Simulation summary

compound	symmetry	case	functional	remark	result
gaseous Me2SO2	-	name: dimethyl sulfone	binary-encounter-Bethe (BEB) theory on G0W0 levels//ωB97X-D3(BJ)	not checked against measurements	energy of the electron-impact ionisation cross-section maximum 84 eV
the reaction PF2* → PF* + F* on Rh(100)	-	-	harmonic transition-state theory on r2SCAN+rVV10//rev-vdW-DF2	the same calculation in rev-vdW-DF2 missed its lab check on barriers	log10 of the forward rate coefficient in s⁻¹ at 200 °C 8.0; log10 of the forward rate coefficient in s⁻¹ at 300 °C 8.8; log10 of the forward rate coefficient in s⁻¹ at 400 °C 9.4; log10 of the reverse rate coefficient in s⁻¹ per surface site at 300 °C, for unit coverages of the reacting species 2.1
c-In2O3	-	Si_O, q = +4, Si displaced from the lattice site on relaxation, similar to a vacancy–interstitial complex, without phonon–carrier scattering	PBEsol (partly with r2SCAN force constants) + T-matrix and Boltzmann transport	the same calculation in r2SCAN missed its lab check on dopants that give free carriers; the defect's scattering is probably a little low; rough, as it's largely extrapolated to long waves	lattice part of the thermal conductivity at room temperature with 1 × 10²¹ defects per cm³ 2.73 W/m-K
Cl-substituted 2H-MoSe2 (P63/mmc, 1.56% of Se replaced, N_Cl = 5.0×10²⁰ cm⁻³)	-	bulk, neutral dopants in a periodic supercell, pristine r2SCAN+rVV10 lattice constants, 3m site symmetry, SOC neglected	r2SCAN on r2SCAN+rVV10 geometries	not checked against measurements; another form is close in energy, and other methods may prefer it; one dopant per cell can't show mixed charge states	free-electron-to-donor ratio n/N_D 1
SiH3Cl adsorbed on Si-terminated MnP-type RhSi(011) (axes b < a < c) precovered with 4.4 CH2CHCH2 per nm²	-	1.58 nm² cell	optB88-vdW//rev-vdW-DF2	the same calculation in rev-vdW-DF2 missed its lab check on clean surfaces; an adsorbed state may be short-lived; it binds differently on the clean surface	change in E_ads with respect to the pristine surface (positive = less strongly bound) 0.12 eV
aqueous Si–N hydrolysis of the Si(NH2)2(OH)-NHSiH3 cluster model of SiN_x with water as the attacking species	-	pure water, 2 explicit water molecules added, via the associative pathway	LC-ωPBE-D3(BJ)/SMD//B3LYP-D4	this method missed its lab check	G_rel of the 4th TS (Si–N bond-breaking step, 25 °C, separated reactants as reference) 35.3 kJ mol⁻¹; ΔG_PC relative to isolated reactants (T = 25 °C) -31.3 kJ mol⁻¹
AlN(10-10) terminated by one OH per top Al and one H per top N, loaded with 6.5 HCl/nm²	-	0.93 nm² surface cell	r2SCAN+rVV10	a rebuilt layer, which a real surface needn't reach; the starting surface has a lower form	average Bader charge on added H atoms coordinated to 1 N 0.43 e
GaP (F-43m) with Be on 6.25% of the Ga sites (1.5×10²¹ cm⁻³)	-	periodic array of neutral dopants, at the undoped r2SCAN lattice, no spin-orbit coupling	LAK on r2SCAN geometries	the same calculation in HSE06 missed its lab check	calculated shift in band-gap energy when the undoped host is given as many holes, balanced by a uniform negative background charge 0.042 eV; hole effective mass from the plasma frequency (undoped host in jellium, same p) 0.514 m_0; unscreened plasma energy of the undoped host at the same hole concentration with a jellium background 2.03 eV
aniline adsorbed on Ge(100)-(2×1), with one SH and one H on each dimer, and every SH on the same side of the row	-	associative (non-dissociative) adsorption at 0.78 nm⁻²	r2SCAN+rVV10	not checked against measurements	ΔE_ads (negative means binding) -0.66 eV
the reaction Ni(tmeda)Cl* + AlH3Cl* → NiH(tmeda)Cl* + AlH2Cl* on Al-terminated NiAl(100)	-	tmeda: tetramethylethylenediamine	RPBE//rev-vdW-DF2	-	activation energy E_a (reference: reactants adsorbed separately) 0.36 eV
β-Ga2O3(010) covered by 5.8 terminal OH and 5.8 bridging OH groups per nm²	-	etch step *Ga + *OH + HI(g) → *Ga-I + H2O(g) (HI turning OH into H2O), 1.37 nm² surface cell	RPBE//r2SCAN+rVV10	not checked against measurements	ΔE_ads prior to reaction (< 0 when bound) 0.13 eV; reaction energy from separated reactants to separated products 0.07 eV; reaction energy from separated reactants to separated products at the most favorable site found -0.56 eV; energy change on forming the adsorbed products from the separated reactants -0.50 eV
a single Pd adatom at an A step (with a square microfacet) of Hf(0001)	-	-	transition-state theory on RPBE with PBEsol's prefactor	the same calculation in r2SCAN+rVV10 missed its lab check on barriers; the slab's magnetism may be an artefact	k_terrace per path for hopping (T = 25 °C) 3.1e+07 s⁻¹; k_terrace per path for hopping (T = 100 °C) 3e+08 s⁻¹; k_terrace per path for hopping (T = 250 °C) 3.9e+09 s⁻¹; k_terrace per path for hopping (T = 400 °C) 1.6e+10 s⁻¹
the reaction HCOOH* → HCO* + OH* on Ir(111) precovered with 1.9 acac per nm²	-	1.61 nm² cell, acac: acetylacetonate	rev-vdW-DF2	not checked against measurements	ΔE of reaction with adsorbates at infinite separation -0.07 eV
O vacancy with added NH near the interface of amorphous Al2O3 on amorphous InGaZnO4	-	1.5 Å into the a-InGaZnO4 from interface 1	HSE	one site in one model; a nearby site is lower; a lower state of another sort isn't counted; a lower structure may be missing; the passivant doesn't stay bonded at the defect; includes a wider rearrangement of the stack; an unsure charge correction; not checked against measurements	energy gain upon attaching a gas-phase NH radical (E_F − E_VBM = 0 in amorphous InGaZnO4) 10.08 eV; binding energy relative to an isolated NH radical (positive if bound) with the Fermi level at midgap of amorphous InGaZnO4 4.83 eV
HfZrO4	Pc	N on O's site next to Y on Zr's site, polar orthorhombic phase, Hf and Zr in alternate (001) planes, charge +2, on the O site with 2 Hf at 2.04 to 2.13 Å and 1 Zr at 2.17 Å, atom: Hf with 6 O at 2.08 to 2.22 Å and 1 N at 2.27 Å, 2.2 Å from the defect	HSE06 ΔSCF on r2SCAN geometries	such values missed their lab check, which had only other elements; the frozen core may make Hf's shifts 10 to 20% too large	Hf 4f core-electron binding energy shift (ΔCEBE) relative to the pristine lattice 0.20 eV
In vacancy near the interface of Al2O3 on In-terminated InP(001)	-	InP side of interface 1 (upper cation-terminated (001) face, against Al2O3), 1.2 Å deep, coordinated by 2 O + 2 P	HSE	one site in one model; the defect moves or rebonds away from this site; a charge may be bound only by the small cell; this method missed its lab check	Fermi contact coupling of 115In at the atom carrying the most spin, charge state +2 2930.8 MHz